Calculated properties

ordered CuIn0.5Ga0.5S2 (I-42m) by r2SCAN -> average LO phonon energy 35 meV